Calculated properties

C5Si (space group P3m1, no. 156), -0.75% biaxial strain in the (0001) plane by DFT (r2SCAN) → CBM effective mass 0.42 m_0
ordered In0.5Al0.5N (space group P3m1, no. 156), +0.75% uniaxial strain along [1-100] by DFT (PBEsol) → min. optical phonon freq. at Γ (imag. as negative) 142.8 1/cm
Al2GaLuO6 (space group C2/m, no. 12) by DFT (PBEsol) → mass per unit volume 5.725 g/cm³, mean nearest-neighbour (NN) spacing 1.847 angstrom, lattice parameter along the a axis 10.82 angstrom, lattice parameter b 3.291 angstrom, cell parameter along the c axis 6.759 angstrom, angle β between the conventional lattice vectors a and c 107.9 degrees
Sc2SeTe2, 2D sheet by hybrid DFT (HSE06) → E_vac − E_VBM 5.7 eV
BiI (space group F-43m, no. 216) by AM05 (remark: doubtful: it includes the strain energy of another functional's geometry) → relative energy E_rel vs. the C2/m (form 1) polymorph 893.8 meV/atom
TaTe8Ti3 (space group P-3m1, no. 164) by DFT (LDA) → cell volume per atom 25 A^3/atom
AuC2ScZn (space group P-4m2, no. 115) by WC → computed electronic band gap 0.0 eV
ordered AlP0.5As0.5 (space group R3m, no. 160), +4.5% biaxial strain in the (0001) plane, other dimensions held by DFT (PBEsol) → static relative permittivity 12
Ge2O6Sn (space group C222, no. 21) by DFT (PBEsol) → mass per unit volume 3.628 g/cm³, mean nearest-neighbour (NN) spacing 1.759 angstrom, lattice parameter along the a axis 5.493 angstrom, lattice parameter b 9.794 angstrom, cell parameter along the c axis 6.126 angstrom, mean distance d_avg of the 4 nearest atoms from the Ge site 1.737 angstrom
Ni2PtPd (space group Pmmm) by rSCAN → net spin moment 0.6 μB/atom
Hf3TiO8 (space group Cmmm) by SevenNet-l3i5 (machine-learned potential) → min. optical phonon freq. at Γ (imag. as negative) -242.1 1/cm
SSeSn (space group P6_3mc, no. 186) by rev-vdW-DF2 → cell volume per atom 24 A^3/atom
NbN (space group P-62m) by DFT (PBEsol) → DOS near EF (about ±0.2 eV) 0.144 states/eV per atom
ordered Cd0.5Zn0.5Se0.5Te0.5 (space group R3m, no. 160), +1% uniaxial strain along [1-100] by Stillinger-Weber (force field) → min. optical phonon freq. at Γ (imag. as negative) 68.69 1/cm
HfNb (space group C2/m, no. 12) by DFT (PBEsol) → minimum distance from Nb to any other atom 2.815 angstrom
CdO8Sn7 (space group Cm, no. 8) by rev-vdW-DF2 → cell volume per atom 17 A^3/atom